Calculated properties

[r2SCAN+rVV10] Ba2NPtRh (P4/mmm, #123): dip position in the reflection spectrum = 410 nm, reflectance at the dip minimum = 43 %
[DFT (r2SCAN)] O8Rb3TlV2 (P-3m1, #164): me* = 9.70 m_e
[DFT (r2SCAN)] ordered Hf2In0.5Al0.5 (C2/m, #12): average interband ε₂ between 800 and 2500 nm = 33
[r2SCAN shifted to the HSE06 gap] Ca2Cs2O9Si3 (Pc, #7): direct optical absorption onset E_onset at 1 μm⁻¹ = 6.69 eV, computed E_onset − Eg = 0.69 eV, direct optical absorption onset E_onset at 10 μm⁻¹ = 7.58 eV, direct absorption coefficient at 589 nm = 0.00 per μm, photovoltaic efficiency limit of a 0.5 μm film from direct optical transitions = 0.0 %
[DFT (r2SCAN)] Mg5VRh6 (Cmmm): mean atomic volume = 14.5 Å^3/atom
[DFT (r2SCAN)] Au6ORb12 (R-3, #148): shortest Rb–O bond length = 2.78 angstrom, shortest Rb–Au bond length = 3.38 angstrom
[r2SCAN+rVV10 shifted to the HSE06 gap] C10H24CdCl2N4S2 (P-1): long-wavelength refractive index = 1.70, optical dielectric constant = 2.89, RI at 589 nm = 1.73, double refraction at long wavelengths = 0.245, Δn at 589 nm = 0.275, Abbe's number = 34
[DFT (r2SCAN)] MgRh3Ga2 (P6/mmm): (ρλ)_max (worst transport axis) = 25.8 ×10⁻¹⁶ Ω m²
[DFT (r2SCAN)] Co2GaIr (F-43m, #216): magnitude of the Ir spin magnetic moment with spin-orbit coupling = 0.34 Bohr magnetons, total spin magnetization with SOC = 3.86 μB per formula unit
[DFT (r2SCAN)] InNiSc2 (P4/mmm, #123): mean atomic volume = 19.0 Å^3/atom
[r2SCAN shifted to the HSE06 gap + spin-orbit coupling] AuNpO8Te2 (C2/m, #12): refractive index n along [010] at λ = 589 nm = 2.05, refractive index at 589 nm in a direction 24° from the a axis = 2.08, 589 nm refractive index for polarization 45° off the c-axis = 2.18
[DFT (r2SCAN)] AuS2Ta (P-6m2, #187): Bader partial charge averaged over Au sites = 0.17 e, Bader partial charge averaged over Ta sites = 1.64 e, Bader partial charge averaged over S sites = -0.90 e
[DFT (r2SCAN)] InN (F-43m, #216): imaginary part of the dielectric constant due to interband transitions at 0.5 eV = 3.6, imaginary part of the dielectric constant due to interband transitions at 0.75 eV = 3.3, imaginary part of the dielectric constant due to interband transitions at 1 eV = 3.1, imaginary part of the dielectric constant due to interband transitions at 1.25 eV = 3.0, imaginary part of the dielectric constant due to interband transitions at 1.5 eV = 2.9, imaginary part of the dielectric constant due to interband transitions at 2 eV = 2.7
[DFT (r2SCAN)] Ti6ZnBi (P-6m2): magnitude of the Ti spin magnetic moment with spin-orbit coupling = 0.56 Bohr magnetons, total spin magnetization with SOC = 0.41 μB per formula unit
[DFT (r2SCAN)] AgAl2Ga9 (C2/m, #12): partial DOS of Ag 4d states at EF per eV and Ag atom = 0.069, partial DOS of Ga 4s states at EF per eV and Ga atom = 0.10, partial DOS of Ga 4p states at EF per eV and Ga atom = 0.25, partial DOS of Al 3p states at EF per eV and Al atom = 0.23
[r2SCAN+rVV10] InBi4 (C2/m): R(450 nm) = 77 %, R(550 nm) = 78 %, R(633 nm) = 80 %, R(650 nm) = 80 %
[r2SCAN + spin-orbit coupling] I2O15S4 (P1, #1): energy separation of the spin-split valence bands = 6 meV, spin-splitting parameter α of the valence band = 0.08 eV Å, energy separation of the spin-split conduction bands = 13 meV
[DFT (r2SCAN)] Au4Ca2Mg3 (P2_1/c, #14): Au 5d electron count per atom (filled states) = 9.8, occupied Au 5d band center relative to the Fermi level = -4.93 eV
[DFT (r2SCAN)] BiCa3O14Ru4 (R-3m, #166): principal component of the electric field gradient at the calcium site = -7.32 ×10²¹ V/m², EFG asymmetry (Ca) = 0.09, Ca quadrupolar coupling magnitude = 7.22 MHz, highest-frequency Ca NQR line = 1.55 MHz, principal component of the electric field gradient at the bismuth site = -46.4 ×10²¹ V/m², EFG asymmetry (Bi) = 0.05
[DFT (r2SCAN)] B4Ga3Pt9 (P-62c, #190): bulk modulus = 208 GPa
[DFT (r2SCAN)] Hf2PdTa2 (I4/mmm, #139): imaginary part of the dielectric constant due to interband transitions at 3 eV = 14, imaginary part of the dielectric constant due to interband transitions at 5 eV = 11
[DFT (r2SCAN)] HfFe4Rh (F-43m): free-carrier plasma energy without interband screening = 3.46 eV, lowest plasmon excitation energy = 9.34 eV, −Re(ε)/Im(ε) at a wavelength of 633 nm = 0.26, solar energy absorption of an opaque layer = 38 %, visible light transmittance of a 10 nm film = 19 %, average interband ε₂ between 800 and 2500 nm = 47
[DFT (r2SCAN)] Sn3SrZn3 (R-3m, #166): small-sphere absorption in water over the 400–700 nm range = 10 μm²/μm³, small-sphere absorption in water over the 700–1350 nm range = 3.4 μm²/μm³
[DFT (r2SCAN)] BaPt4Ga4 (P42/nmc): formation energy = -0.77 eV per atom
[DFT (r2SCAN)] ScB2C2 (Pbam): average interband ε₂ between 800 and 2500 nm = 5.9
[DFT (r2SCAN)] calcium-ferrite-type CaGa2O4 (Pnma, #62): shear modulus = 103 GPa, Young modulus = 261 GPa, Poisson's coefficient ν = 0.27, theoretical density = 5.63 g/cc, bulk modulus = 189 GPa, universal anisotropy = 0.07
[hybrid DFT (HSE06)] Ba2CuO8PtY2 (Pnma, #62): computed band gap Eg = 2.79 eV
[r2SCAN+rVV10] LiNpS4Y (Imma, #74): magnetization M = 0.00 μB per atom
[r2SCAN shifted to the HSE06 gap] CaF6Ti (R-3, #148): long-wavelength refractive index = 1.46, optical dielectric constant = 2.14, RI at 589 nm = 1.48, double refraction at long wavelengths = 0.002, Δn at 589 nm = 0.002, Abbe's number = 52
[r2SCAN+U] Cs3FeO4 (Imm2, #44): magnetization M = 0.00 μB per atom
[DFT (r2SCAN)] Ba3Nb2O5S2 (I4/mmm, #139): principal component of the electric field gradient at the niobium site = -1.05 ×10²¹ V/m², EFG asymmetry (Nb) = 0.00, Nb quadrupolar coupling magnitude = 8.10 MHz, highest-frequency Nb NQR line = 1.35 MHz, principal component of the electric field gradient at the sulfur site = 4.61 ×10²¹ V/m², EFG asymmetry (S) = 0.00
[DFT (r2SCAN)] GeHoRh (Pnma, #62): Bader partial charge averaged over Ho sites = 1.59 e, Bader partial charge averaged over Rh sites = -1.05 e, Bader partial charge averaged over Ge sites = -0.53 e